rev-vdW-DF2 run on reaction Hf(CH3NCH2)(N(CH3)2)* → Hf(N(CH3)2)* + CH3NCH2* on Si-terminated HfSi(210) (axes b < c < a) (remark: this method missed its lab check) finished: transition-state energy relative to the adsorbed reactant = 1.65 eV
r²SCAN+rVV10//rev-vdW-DF2 run on the reaction Al(N(CH3)2)2(iPr-amd)* → Al(N(CH3)2)(iPr-amd)* + N(CH3)2* on Al/Ni-terminated NiAl(110), iPr-amd: N,N'-diisopropylacetamidinate (remark: the same calculation in rev-vdW-DF2 missed its lab check) finished: transition-state energy relative to the adsorbed reactant = 0.32 eV, transition-state energy referenced to the vapour-phase reactant = -1.85 eV
rev-vdW-DF2 run on cyclo[CH₂CH₂CH₂CH₂CH₂CH₂CH₂CH]* → cyclo[CH₂CH₂CH₂CH₂CH₂CH₂CHCH]* + H* on Cu(111) (remark: this method missed its lab check) finished: transition-state energy relative to the adsorbed reactant = 0.55 eV
rev-vdW-DF2 run on splitting of AlH(CH₃)₂I* into AlH(CH₃)I* and CH₃* on the Al₃Ta(110) surface with aluminum as the outermost layer (remark: this method missed its lab check) finished: transition-state energy relative to the adsorbed reactant = 0.67 eV
RPBE//rev-vdW-DF2 run on cyclo[C(C(CH₃)₂)CHCHC(CH₃)CHCH]* → cyclo[C(C(CH₂)(CH₃))CHCHC(CH₃)CHCH]* + H* on Ru(101̄1) finished: transition-state energy relative to the adsorbed reactant = 0.40 eV
r²SCAN+rVV10//rev-vdW-DF2 run on Si₃H₈* → SiH₃SiHSiH₃* + H* on the Si-terminated NiSi₂(111) surface (remark: the same calculation in rev-vdW-DF2 missed its lab check) finished: transition-state energy relative to the adsorbed reactant = 0.52 eV, transition-state energy referenced to the vapour-phase reactant = 0.01 eV
RPBE//rev-vdW-DF2 run on surface reaction Al(CH₃)₃Cl_ads → Al(CH₃)₂Cl_ads + CH₃_ads at the Al/Rh-terminated (110) surface of RhAl (remark: a pose with a barely broken bond is lower) finished: transition-state energy relative to the adsorbed reactant = 0.06 eV
rev-vdW-DF2 run on on Mo(321), the step Mo(cyclo-CCHCHCHCH)(CO)₂(NO)(a) → Mo(CO)₂(NO)(a) + cyclo-CCHCHCHCH(a) (remark: this method missed its lab check; the path may rise further; the barrier may be far too high, as the path may not begin at the reactant's lowest pose; only an estimate, as no saddle converged) finished: transition-state energy relative to the adsorbed reactant = 1.96 eV
rev-vdW-DF2 run on the reaction Al(N(CH3)2)(Cp)* → Al(Cp)* + N(CH3)2* on Al-terminated RuAl(100) (remark: this method missed its lab check) finished: transition-state energy relative to the adsorbed reactant = 1.03 eV
RPBE//rev-vdW-DF2 run on the reaction Ti(NH3)Cl4* → Ti(NH2)Cl4* + H* on N/Ti-terminated TiN(100) (remark: a much lower path may exist) finished: transition-state energy relative to the adsorbed reactant = 1.80 eV
optB88-vdW//rev-vdW-DF2 run on fragmentation of adsorbed Ir(C₂H₄) into one Ir adatom and adsorbed C₂H₄ on Ir(111) already carrying 9.7 Zn adatoms per square nanometer, 1.03 nm² cell (remark: the same calculation in rev-vdW-DF2 missed its lab check on clean surfaces' barriers; the surface itself rearranges; only an estimate, as no saddle converged) finished: transition-state energy relative to the adsorbed reactant = 1.56 eV, activation barrier for the back reaction starting from separately adsorbed products = 0.60 eV
r²SCAN+rVV10//rev-vdW-DF2 run on reaction Al(CH2CHCH2)(N(CH3)2)2* → Al(N(CH3)2)2* + CH2CHCH2* on Al/Ir-terminated IrAl(110) (remark: the same calculation in rev-vdW-DF2 missed its lab check) finished: transition-state energy relative to the adsorbed reactant = 0.36 eV, transition-state energy referenced to the vapour-phase reactant = -3.56 eV
optB88-vdW//rev-vdW-DF2 run on the reaction MoN(PF3)* → Mo(PF3)* + N* on Mo/N-terminated β-Mo2N(001) (remark: the same calculation in rev-vdW-DF2 missed its lab check) finished: transition-state energy relative to the adsorbed reactant = 0.79 eV
rev-vdW-DF2 run on surface decomposition of OSiO* to SiO* + O* on the Si termination of tetragonal-phase MoSi₂(112) (remark: this method missed its lab check; the surface itself rearranges) finished: transition-state energy relative to the adsorbed reactant = 1.10 eV
RPBE//rev-vdW-DF2 run on the reaction cyclo[CH(SiI3)CHCHCHCH]* → (Cp)* + SiI3* on Si-terminated TaSi2(10-12) (remark: the reactant is unbound in this method, so this means little) finished: transition-state energy relative to the adsorbed reactant = 1.02 eV
RPBE//rev-vdW-DF2 run on the reaction Al(CH3CH(CH2)CH3)3Br* → Al(CH3CH(CH2)CH3)3* + Br* on Al-terminated Al3Ti(110) finished: transition-state energy relative to the adsorbed reactant = 0.38 eV
RPBE//rev-vdW-DF2 run on the reaction SiCl2CH3* → CH3* + SiCl2* on Si-terminated Mo3Si(110) finished: transition-state energy relative to the adsorbed reactant = 1.14 eV
r²SCAN+rVV10//rev-vdW-DF2 run on H loss from adsorbed cyclo[CH(SiH₃)CHCHCHCH] to give adsorbed cyclo[CH(SiH₂)CHCHCHCH] and adsorbed H on Sc/Si-terminated ScSi(010) (axes ordered c < a < b) (remark: the same calculation in rev-vdW-DF2 missed its lab check; the program warned about an electronic state) finished: transition-state energy relative to the adsorbed reactant = 0.36 eV, transition-state energy referenced to the vapour-phase reactant = -1.93 eV
RPBE//rev-vdW-DF2 run on reaction Al(EtCp)I2* → AlI2* + (EtCp)* on Al/Co-terminated CoAl(110) (remark: a bond is so stretched that an adsorbate may be little more than its pieces; the program warned about an electronic state; the barrier may be far too high, as the path may not begin at the reactant's lowest pose) finished: transition-state energy relative to the adsorbed reactant = 1.39 eV
r²SCAN+rVV10//rev-vdW-DF2 run on the reaction CH3CH2CHC* → CH3CHCHC* + H* on Rh(211) (remark: the same calculation in rev-vdW-DF2 missed its lab check; the slab's lower magnetic state isn't used) finished: transition-state energy relative to the adsorbed reactant = 0.14 eV
RPBE//rev-vdW-DF2 run on CHOH(ads) → HCO(ads) + H(ads) on the Co(0001) surface finished: transition-state energy relative to the adsorbed reactant = 0.72 eV
r²SCAN+rVV10//rev-vdW-DF2 run on reaction Ta((CH3)3CN)(N(CH3)2)3(NH2)* → Ta((CH3)3CN)(HN(CH3)2)(N(CH3)2)2(NH)* on N-terminated ε-TaN(10-11) (remark: the same calculation in rev-vdW-DF2 missed its lab check) finished: transition-state energy relative to the adsorbed reactant = 1.31 eV
r²SCAN+rVV10//rev-vdW-DF2 run on cleavage of SiH₃SiHSiH₃* into SiH₃SiH* and SiH₃* on MnP-type RhSi(011) terminated by Si (axis convention b < a < c) (remark: the same calculation in rev-vdW-DF2 missed its lab check; an adsorbate has partly split) finished: transition-state energy relative to the adsorbed reactant = 0.58 eV
rev-vdW-DF2 run on dissociation of adsorbed SiI₃N(CH₃)₂ to adsorbed N(CH₃)₂ and SiI₃ on Si-terminated TiSi(210) (lattice constants b < c < a) (remark: this method missed its lab check; only an estimate, as no saddle converged; further bonds break past the saddle) finished: transition-state energy relative to the adsorbed reactant = 0.63 eV, transition-state energy referenced to the vapour-phase reactant = -0.74 eV
RPBE//rev-vdW-DF2 run on dissociation of adsorbed CCCHCCF₂ into CCCHCCF* and F* on Al-terminated θ-CuAl₂(001) finished: transition-state energy relative to the adsorbed reactant = 0.32 eV
RPBE//rev-vdW-DF2 run on scission of SiHCl* into SiCl* and H* on the (011) face of PtSi terminated by Si (axes b < a < c) finished: transition-state energy relative to the adsorbed reactant = 0.47 eV
r²SCAN+rVV10//rev-vdW-DF2 run on the reaction AlH(CH3)Br* → AlHBr* + CH3* on Al/Sc-terminated Al3Sc(111) (remark: the same calculation in rev-vdW-DF2 missed its lab check) finished: transition-state energy relative to the adsorbed reactant = 0.84 eV, transition-state energy referenced to the vapour-phase reactant = -1.12 eV
optB88-vdW//rev-vdW-DF2 run on surface step cyclo[CH(SiH₃)CHCHCHCH]* → (Cp)* + SiH₃* on the Ru/Si-terminated CsCl-type RuSi(110) surface (remark: the same calculation in rev-vdW-DF2 missed its lab check; it probably has a faster way to split) finished: transition-state energy relative to the adsorbed reactant = 0.95 eV, transition-state energy referenced to the vapour-phase reactant = -1.19 eV
r²SCAN+rVV10//rev-vdW-DF2 run on the reaction cyclo[C(CH2CH3)(SiCl)CHCHCHCH]* → cyclo[C(CH2CH3)(Si)CHCHCHCH]* + Cl* on Ni-terminated δ-Ni2Si(100) (axes b < a < c) (remark: the same calculation in rev-vdW-DF2 missed its lab check) finished: transition-state energy relative to the adsorbed reactant = 0.41 eV
rev-vdW-DF2 run on the reaction CHNH* → CH* + NH* on Si/Ti-terminated Ti5Si3(0001) (remark: this method missed its lab check; the program warned about an electronic state) finished: transition-state energy relative to the adsorbed reactant = 1.02 eV
optB88-vdW//rev-vdW-DF2 run on COOH(ads) → COH(ads) + O(ads) on the Ni(111) surface (remark: the same calculation in rev-vdW-DF2 missed its lab check) finished: transition-state energy relative to the adsorbed reactant = 1.18 eV
optB88-vdW//rev-vdW-DF2 run on the reaction Hf(CH3NCH2)(N(CH3)2)* → Hf(N(CH3)2)* + CH3NCH2* on Hf/N-terminated HfN(100) (remark: the same calculation in rev-vdW-DF2 missed its lab check; the program warned about an electronic state; the saddle has no imaginary mode on a rigid slab) finished: transition-state energy relative to the adsorbed reactant = 1.66 eV